Calculated properties

[HSE06@PBE] WMo3Se3S3Te2 [Pm, No. 6]: calculated band gap = 1.10 eV